Simulation summary

DFT (r2SCAN) run on orthorhombic CPtTi3 (Imma, orthorhombic) finished: 3d-projected local density of states at the Fermi level per eV per titanium atom = 0.45, 5d-projected local density of states at the Fermi level per eV per platinum atom = 0.10, 2p-projected local density of states at the Fermi level per eV per carbon atom = 0.043